Al-terminated CsCl-type RuAl(100) with 7.7 O atoms per nm², deposited at random and annealed, averaged over 2 configurations, surface cell area 142 Å² | PBEsol + Boltzmann transport (remark: the same calculation in r2SCAN missed its lab check on pure metals; a wider cell would probably scatter more) | diffusivity of surface scattering, 1 - p (0 if perfectly specular) 0.541 | Δρ·d per surface, thick-film limit 4.58 μΩ cm nm
second transition state in the aqueous oxidation of the Ge-Si bond of Ge(SiH3)2(OH)-SiH3 (a cluster model of SiGe) by H2O2, 3 further explicit waters, etchant at 1 mol/L, multistep oxidation; at this point: Ge-Si breaks | ωB97M-V/SMD//B3LYP-D4 | WBI(Ge–Si_leaving) 0.57 | q_IAO(central Ge) 0.10 e | q_IAO(leaving Si) 0.77 e
pseudomorphic Au overlayer on single-layer WSe2 | rev-vdW-DF2 (remark: the same calculation in r2SCAN+rVV10 missed its lab check on wetting) | differential formation energy per atom of monolayer 1, unstrained bulk metal reference (wetting if negative) 1.26 eV | layer 2 addition energy per atom, relative to the equilibrium bulk metal 0.18 eV | layer 3 addition energy per atom, relative to the equilibrium bulk metal -0.02 eV | formation energy of the first monolayer per unit area, from the bulk metal and the bare substrate 2.14 J m-2 | E_b(1 ML) = (E_slab + N E_atom − E_ML/slab)/N 2.11 eV
the gas-phase dissociative ionization e⁻ + Pt(MeCp)Me2 → Pt(MeCp)Me + CH3⁺ + 2 e⁻ | B2GP-PLYP-D3(BJ)//ωB97X-D3(BJ) (remark: not checked against measurements; a ground state's spin is unsure) | minimum energy thermochemically required for the reaction at 0 K 12.22 eV